Simulation summary

PBEsol gives monoclinic SnSi2 in Cm (lattice fixed to that of GeSi2) a mean distance to the nearest neighbour of 2.339 Å and a mean distance from the Sn site to its 4 nearest neighbours of 2.474 Å.
PBE gives rhombohedral Hf2Ti3N5 in R-3m (under uniaxial strain of +1% in the [11-20] direction, other dimensions fixed) a mean distance to the nearest neighbour of 2.176 Å, a shortest distance from Hf to its first shell of neighbours of 2.215 Å and a longest distance from Hf to its first shell of neighbours of 2.231 Å.
PBEsol gives BaSrO2 in R-3m (on the lattice of BaHgO2) a mean distance to the nearest neighbour of 2.251 Å and a mean distance from the Sr site to its 2 nearest neighbours of 2.136 Å.
PBE+D3(BJ) predicts that hexagonal tungsten(IV) sulfide in P6_3/mmc (biaxially strained by +2% in the (0001) plane, cell otherwise fixed) has a mean distance to the nearest neighbour of 2.421 Å, a shortest distance from W to its first shell of neighbours of 2.421 Å and a longest distance from W to its first shell of neighbours of 2.421 Å.
LDA predicts that orthorhombic SbNbSe4 in Cmmm (lattice fixed to that of SbNbS4) has a mean distance to the nearest neighbour of 2.464 Å and a mean distance from the Se site to its 3 nearest neighbours of 2.522 Å.
PBEsol predicts that tetragonal La2ScAlO6 in P4/mmm (lattice fixed to that of La2FeAlO6) has a mean distance to the nearest neighbour of 2.010 Å and a mean distance from the Sc site to its 6 nearest neighbours of 1.929 Å.
PBEsol predicts that ZrTiO4 in C2/m (+2.4% uniaxial strain along [010], other dimensions held) has a mean distance to the nearest neighbour of 1.920 Å, a shortest distance from O to its first shell of neighbours of 1.759 Å and a longest distance from O to its first shell of neighbours of 2.204 Å.
LDA gives Pt4B3 in C2/c (remark: doubtful) a mean distance to the nearest neighbour of 2.155 Å.
PBE predicts that trigonal TiSiC2 in P3m1 (under uniaxial strain of -2.4% in the [1-100] direction, other dimensions fixed) has a mean distance to the nearest neighbour of 1.923 Å, a shortest distance from Ti to its first shell of neighbours of 1.974 Å and a longest distance from Ti to its first shell of neighbours of 2.087 Å.
r²SCAN gives h-TiAl2 (+5.4% [010]/[100] shear strain) a mean distance to the nearest neighbour of 2.667 Å, a shortest distance from Al to its first shell of neighbours of 2.639 Å and a longest distance from Al to its first shell of neighbours of 2.932 Å.
PBEsol predicts that hexagonal hafnium(III) nitride in P6_3/mmc (remark: doubtful) has a mean distance to the nearest neighbour of 2.256 Å and a lattice constant c of 5.400 Å.
PBE gives hexagonal In2GaAlO6 in P-6m2 (biaxially strained by +3% in the (11-20) plane, cell otherwise fixed) a mean distance to the nearest neighbour of 2.026 Å, a shortest distance from In to its first shell of neighbours of 2.238 Å and a longest distance from In to its first shell of neighbours of 2.271 Å.
PBE predicts that tetragonal RbCuAlN2 in P-4m2 (biaxially strained by +1% in the (001) plane, cell otherwise fixed) has a mean distance to the nearest neighbour of 2.210 Å, a shortest distance from Cu to its first shell of neighbours of 1.990 Å and a longest distance from Cu to its first shell of neighbours of 1.990 Å.
PBEsol gives BaSc2Si2O8 in P-3 (on the lattice of BaAl2Si2O8) a mean distance to the nearest neighbour of 1.728 Å and a mean distance from the Sc site to its 4 nearest neighbours of 1.927 Å.
PBE+D3(BJ) gives rhombohedral BiSbSe2Te in R3m (under uniaxial strain of +2% in the [1-100] direction, other dimensions fixed) a mean distance to the nearest neighbour of 2.946 Å, a shortest distance from Sb to its first shell of neighbours of 2.835 Å and a longest distance from Sb to its first shell of neighbours of 3.000 Å.
PBEsol predicts that monoclinic HfSiN2O in Cm (lattice fixed to that of GeSiN2O) has a mean distance to the nearest neighbour of 1.771 Å and a mean distance from the Hf site to its 4 nearest neighbours of 2.006 Å.
r²SCAN predicts that trigonal CdZnO2 in P3m1 (biaxially strained by -1.5% in the (0001) plane, cell otherwise fixed) has a mean distance to the nearest neighbour of 2.028 Å, a shortest distance from O to its first shell of neighbours of 1.926 Å and a longest distance from O to its first shell of neighbours of 2.189 Å.
r²SCAN gives rhombohedral potassium iodate in R3m (R3 starting geometry) (remark: doubtful) a mean distance to the nearest neighbour of 2.044 Å, a lattice constant c of 7.865 Å and a shortest distance from K to another atom of 2.947 Å.
PBEsol predicts that InGaAsSb in R3m (+1.5% uniaxial strain along [11-20], other dimensions held) has a mean distance to the nearest neighbour of 2.555 Å, a shortest distance from Sb to its first shell of neighbours of 2.652 Å and a longest distance from Sb to its first shell of neighbours of 2.831 Å.
PBEsol predicts that Ge2CO6 in C222 (on the lattice of Si2CO6) has a mean distance to the nearest neighbour of 1.504 Å and a mean distance from the Ge site to its 4 nearest neighbours of 1.694 Å.
PBE predicts that orthorhombic HfSi2O6 in C222 (+3% [001]/[100] shear strain) has a mean distance to the nearest neighbour of 1.664 Å, a shortest distance from Hf to its first shell of neighbours of 1.939 Å and a longest distance from Hf to its first shell of neighbours of 1.946 Å.
PBE gives orthorhombic Pb2FeNbO6 in Pmm2 (lattice fixed to that of Ba2FeNbO6) a mean distance to the nearest neighbour of 2.045 Å and a mean distance from the Pb site to its 12 nearest neighbours of 2.927 Å.
PBE gives rhombohedral AlSc3O6 in R3 (under uniaxial strain of +3% in the [0001] direction, other dimensions fixed) a mean distance to the nearest neighbour of 2.009 Å, a shortest distance from Sc to its first shell of neighbours of 2.051 Å and a longest distance from Sc to its first shell of neighbours of 2.262 Å.
LDA predicts that trigonal Mg2ZnO3 in P-3m1 (biaxially strained by +2.4% in the (0001) plane, cell otherwise fixed) has a mean distance to the nearest neighbour of 2.117 Å, a shortest distance from Mg to its first shell of neighbours of 2.109 Å and a longest distance from Mg to its first shell of neighbours of 2.125 Å.
PBEsol gives rhombohedral PbSiGe2 in R3m (under uniaxial strain of -3% in the [1-100] direction, other dimensions fixed) a mean distance to the nearest neighbour of 2.455 Å, a shortest distance from Ge to its first shell of neighbours of 2.370 Å and a longest distance from Ge to its first shell of neighbours of 2.718 Å.
PBE predicts that a 2D slab of Ga6Te3Se2S (under an in-plane biaxial strain of +2%) has a mean distance to the nearest neighbour of 2.520 Å, a height between the outermost atoms of 5.107 Å, a shortest distance from Se to its first shell of neighbours of 2.504 Å and a longest distance from Se to its first shell of neighbours of 2.563 Å.
PBE predicts that hexagonal Sr2Pd5Cd5 in P-6m2 (biaxially strained by +2.4% in the (0001) plane, cell otherwise fixed) has a mean distance to the nearest neighbour of 2.912 Å, a shortest distance from Pd to its first shell of neighbours of 2.778 Å and a longest distance from Pd to its first shell of neighbours of 3.058 Å.
PBE predicts that spinel cadmium indium oxide (biaxially strained by -3% in the (110) plane, cell otherwise fixed) has a mean distance to the nearest neighbour of 2.170 Å, a shortest distance from In to its first shell of neighbours of 2.171 Å and a longest distance from In to its first shell of neighbours of 2.185 Å.
PBE predicts that monoclinic Ca2WMoO8 in C2 (under uniaxial strain of -3.6% in the [010] direction, other dimensions fixed) has a mean distance to the nearest neighbour of 1.904 Å, a shortest distance from W to its first shell of neighbours of 1.808 Å and a longest distance from W to its first shell of neighbours of 1.887 Å.
rev-vdW-DF2 gives tetragonal SnCdO2 in P4mm (lattice fixed to that of SnZnO2) a mean distance to the nearest neighbour of 2.194 Å and a mean distance from the Cd site to its 4 nearest neighbours of 2.197 Å.
PBE predicts that zinc-blende carborundum (biaxially strained by +2.25% in the (110) plane, cell otherwise fixed) has a mean distance to the nearest neighbour of 1.915 Å, a shortest distance from C to its first shell of neighbours of 1.915 Å and a longest distance from C to its first shell of neighbours of 1.935 Å.
PBEsol predicts that cubic cesium hexachlorotellurate(IV) in Fm-3m (lattice fixed to that of Rb2TeCl6) has a mean distance to the nearest neighbour of 2.784 Å and a mean distance from the Cs site to its 12 nearest neighbours of 3.613 Å.